## orthorhombic FeCo$_{4}$Pt$_{3}$ (Immm)
r2SCAN+SOC results
orbital moments (spins along a, Fe): 0.076 μB
orbital moments (spins along b, Fe): 0.085 μB

## orthorhombic Sr$_{5}$TaN$_{4}$F$_{2}$ (Amm2)
r²SCAN results
volume: 18.9 Å³/atom